Na3CaBiSe4 (space group P-43m) by SevenNet-l3i5 (machine-learned potential) -> lowest Γ-point phonon frequency excluding acoustic modes (imaginary reported as negative) 44.89 1/cm
β-indium monoselenide by PBEsol+D3(BJ) -> lowest Γ-point phonon frequency excluding acoustic modes (imaginary reported as negative) 22.75 1/cm
HfN (space group P63/mmc), at 15 GPa by GGA-PBEsol -> lowest Γ-point phonon frequency excluding acoustic modes (imaginary reported as negative) 146.8 1/cm
Au$_3$Cu$_3$Sn$_2$ (space group No. 187) by PET-OMat-S (machine-learned potential) -> lowest Γ-point phonon frequency excluding acoustic modes (imaginary reported as negative) 13.83 1/cm
YLuCl$_6$ (space group No. 5), ε_[100] = +1%, uniaxial by PBE+D3(BJ) -> lowest Γ-point phonon frequency excluding acoustic modes (imaginary reported as negative) 48.81 1/cm
zinc-blende InAs (space group F-43m), -2.4% biaxial strain in the (001) plane by r2SCAN+D3(BJ) -> lowest Γ-point phonon frequency excluding acoustic modes (imaginary reported as negative) 218.4 1/cm
ordered Sc$_{0.5}$Ga$_{0.5}$N (space group No. 123), same cell size and shape as ScInN$_2$ by PET-OMat-S (machine-learned potential) -> lowest Γ-point phonon frequency excluding acoustic modes (imaginary reported as negative) -160.6 1/cm
silver(II) oxide (AgO) (space group No. 131), +1.6% equibiaxial strain in (001) by r²SCAN -> lowest Γ-point phonon frequency excluding acoustic modes (imaginary reported as negative) 118.5 1/cm
InBNAs (space group No. 156) by PET-OMat-S (machine-learned potential) -> lowest Γ-point phonon frequency excluding acoustic modes (imaginary reported as negative) 77.92 1/cm
LaLi$_2$In (space group No. 225), pressure: 1 GPa by GGA-PBE -> lowest Γ-point phonon frequency excluding acoustic modes (imaginary reported as negative) 92.63 1/cm
ScGeSe2I (space group I-4m2) by MACE-MPA-0 (machine-learned potential) -> lowest Γ-point phonon frequency excluding acoustic modes (imaginary reported as negative) -42.31 1/cm
KNi2Se2 (space group I4/mmm), +2% biaxial strain in the (001) plane, other dimensions held by GGA-PBEsol -> lowest Γ-point phonon frequency excluding acoustic modes (imaginary reported as negative) 26.35 1/cm
Ag$_6$NAs (space group No. 187) by PET-OMat-S (machine-learned potential) -> lowest Γ-point phonon frequency excluding acoustic modes (imaginary reported as negative) -201.7 1/cm
AlGaNP (space group No. 6), [001], [100] shear strain component = +1.5% by PET-OMat-S (machine-learned potential) -> lowest Γ-point phonon frequency excluding acoustic modes (imaginary reported as negative) 58.14 1/cm
Nb$_3$Cu (space group No. 221) by PET-OMat-S (machine-learned potential) -> lowest Γ-point phonon frequency excluding acoustic modes (imaginary reported as negative) 151.2 1/cm
Ga2GeSiO7 (space group Cm) by MACE-MPA-0 (machine-learned potential) -> lowest Γ-point phonon frequency excluding acoustic modes (imaginary reported as negative) -34.33 1/cm
Al3As2Sb (space group I-4m2) by PBE+D3 -> lowest Γ-point phonon frequency excluding acoustic modes (imaginary reported as negative) 70.27 1/cm
GaAlPSb (space group No. 25) by GGA-PBEsol -> lowest Γ-point phonon frequency excluding acoustic modes (imaginary reported as negative) 71.74 1/cm
cubic titanium hydride, pressure: 6 GPa by GGA-PBE -> lowest Γ-point phonon frequency excluding acoustic modes (imaginary reported as negative) 1170 1/cm
Cu2ScGaO4 (space group P-3m1) by GGA-PBE -> lowest Γ-point phonon frequency excluding acoustic modes (imaginary reported as negative) 50.11 1/cm, one-third of the trace of the high-frequency dielectric tensor 5.904, orientationally averaged refractive index in the long-wavelength limit 2.430
LaLuAl2O6 (space group I-42m) by GGA-PBE -> lowest Γ-point phonon frequency excluding acoustic modes (imaginary reported as negative) -152.3 1/cm
HgZnTe2 (space group P3m1) by PET-MAD-S 1.6 (machine-learned potential) -> lowest Γ-point phonon frequency excluding acoustic modes (imaginary reported as negative) 27.35 1/cm
MoP (space group P-6m2), +1% biaxial strain in the (10-10) plane by GGA-PBE -> lowest Γ-point phonon frequency excluding acoustic modes (imaginary reported as negative) 381.3 1/cm
Mg4SeTe3 (space group P-4m2) by GGA-PBEsol -> lowest Γ-point phonon frequency excluding acoustic modes (imaginary reported as negative) 42.46 1/cm, one-third of the trace of the high-frequency dielectric tensor 5.446, orientationally averaged refractive index in the long-wavelength limit 2.334, optical birefringence (extraordinary minus ordinary) 0.007
ordered CdS$_{0.5}$Se$_{0.5}$ (space group No. 156), -4.5% biaxial strain parallel to (0001), zero out-of-plane strain by Stillinger-Weber (force field) -> lowest Γ-point phonon frequency excluding acoustic modes (imaginary reported as negative) 87.12 1/cm
SiI3 (space group C2/m) by SevenNet-l3i5+D3(BJ) (machine-learned potential) -> lowest Γ-point phonon frequency excluding acoustic modes (imaginary reported as negative) 20.36 1/cm
wurtzite CdTe (space group P63mc), at 0.5 GPa by PET-OMat-S+D3(BJ) (machine-learned potential) -> lowest Γ-point phonon frequency excluding acoustic modes (imaginary reported as negative) 22.56 1/cm
tantalum arsenide (TaAs) (space group No. 109), +1% biaxial strain parallel to (001), zero out-of-plane strain by GGA-PBEsol -> lowest Γ-point phonon frequency excluding acoustic modes (imaginary reported as negative) 115.6 1/cm
ordered GaTe$_{0.25}$Se$_{0.75}$ (space group No. 156) by PET-OMAD-S+D3(BJ) (machine-learned potential) -> lowest Γ-point phonon frequency excluding acoustic modes (imaginary reported as negative) 24.22 1/cm
Ga$_3$P$_2$As (space group No. 156) by SevenNet-l3i5 (machine-learned potential) -> lowest Γ-point phonon frequency excluding acoustic modes (imaginary reported as negative) 63.60 1/cm
Hf$_3$PtSi$_4$ (space group No. 6) by PET-OMat-S (machine-learned potential) -> lowest Γ-point phonon frequency excluding acoustic modes (imaginary reported as negative) 67.96 1/cm
rhenium (Re) (space group No. 194), ε_[0001] = +3%, uniaxial by PET-MAD-S 1.6 (machine-learned potential) -> lowest Γ-point phonon frequency excluding acoustic modes (imaginary reported as negative) 75.95 1/cm